Q: What does HSE06 on r²SCAN geometries give for a Zn atom (bonded to 4 O; 3.39 Å from the defect) at an O vacancy holding one H (charge +1; as H on metal; the missing O was bonded to 1 In, 1 Ga and 2 Zn; nearest metals Ga at 2.0 Å, Zn at 2.2 Å, Zn at 2.4 Å, In at 3.0 Å and Ga at 3.1 Å) in InGaZnO₄ in the amorphous state (remark: such values missed their lab check; a learned potential made the glass; the sign means little, as η is near 1)?
A: The ⁶⁷Zn NMR quadrupolar coupling parameter C_Q is 28.2 MHz.